Computed values

Crystal, Space group, System, Functional, Remark, Result
"a-InGaZnO4 (low density, 5.53 g/cc)", -, "O atom (bonded to 2 Ga and 1 Zn at 1.87 to 1.93 Å), quenched, defect-free, sample ID 2", LAK on r2SCAN geometries, such values missed their lab check; a learned potential made the glass, quadrupole coupling C_Q of ¹⁷O 4.23 MHz
a 6-atom Sn cluster on α-cristobalite SiO2(101) with 4.9 F per nm², -, "lowest form found, unreacted with the surface", HSE06+D3(BJ)//r2SCAN+rVV10, the same calculation in r2SCAN+rVV10 missed its lab check, binding energy per atom against isolated adatoms (positive if bound) 2.40 eV; binding energy per atom against free atoms (positive if bound) 2.76 eV; energy to split into adsorbed clusters of 4 and 2 atoms 4.01 eV
Ru(0001) surface with a 1/4 ML p(2×2) oxygen adlayer in hcp hollow sites, -, "surface O atom (bonded to 2 Ru, and to C of the adsorbate; 0.5 Å above the adsorbate-free surface's top heavy atom) beside intact adsorbed hexafluorobutadiene, 0.99 nm⁻² coverage", RPBE ΔSCF on r2SCAN+rVV10 geometries, "its lab check passed, but had no case like this; at best metastable, as a reacted form is lower; a bond of the surface opens", "core-level O 1s binding energy (from the Fermi level, calibrated to one measured line) 531.19 eV"
diamond cubic Si, Fd-3m, "In on Si's site, charge -1, no free-carrier scattering, 1e20 defects/cm³", r2SCAN + T-matrix and Boltzmann transport, this method missed its lab check on dopants that give free carriers, reduction of the lattice thermal conductivity at 300 K 56 %; added thermal resistivity at 300 K 7.7 m K/kW
Co adatom on Mo(100), -, -, transition-state theory on RPBE with PBEsol's prefactor, "the same calculation in r2SCAN+rVV10 missed its lab check on barriers; the program warned about an electronic state; functionals disagree on its spin; the prefactor is assumed, and may be tenfold off", rate per path of exchange with a surface atom (25 °C) 2.2e-05 s⁻¹; rate per path of exchange with a surface atom (100 °C) 0.063 s⁻¹; rate per path of exchange with a surface atom (250 °C) 550 s⁻¹; rate per path of exchange with a surface atom (400 °C) 84000 s⁻¹
a-HfO2 slab with 6.7 surface OH per nm², -, "reaction HfCl4 → HfCl3* + Cl* at a full inhibitor layer of butanethiol (bound by BuSH + OH* → C4H9S* + H2O; 3.3 per nm²), less one molecule per cell,, lateral cell area 1.19 nm², under 10 Pa of gas", transition-state theory on r2SCAN+rVV10, not checked against measurements; one patch of a glass that a learned potential made; with estimated vibrations, log10 of the prefactor of the reaction from the adsorbed state in s⁻¹ (250 °C) 11.6; log10 of the rate constant of the reaction from the adsorbed state in s⁻¹ (250 °C) 3.9